DFT results

Crystal; System; Theory; Remark; Result
Si-H bond cleavage in SiH(GeH3)(OH)-H (SiGe cluster model) by aqueous OH⁻; 3 further explicit waters, etchant at 1 mol/L, associative path; ωB97M-V/C-PCM//B3LYP-D4; "this method missed its lab check; the change with temperature is unreliable"; log10 of the Eyring rate per bond in s⁻¹ (80 °C, 1 mol/L of etchant) 4.9
HCl attack on a Sn(OH)2F-OSn(OH)3 cluster representing SnO2 with Sn–O bond rupture in aqueous medium; 3 further explicit waters, etchant at 1 mol/L, its parts already together, a path on which the metal first binds the new group; PBE0-D3(BJ)/SMD//B3LYP-D4; "this method missed its lab check; the change with temperature is unreliable; the metal has fewer neighbors than in many solids, so may react far more easily than its film; the metal may hold too few waters; ωB97M-V's barriers on metals are below measured ones; forms with a further bridge, which can be much lower, were left out"; log10 of the Eyring rate per bond in s⁻¹ (80 °C, 1 mol/L of preassociated etchant) 5.9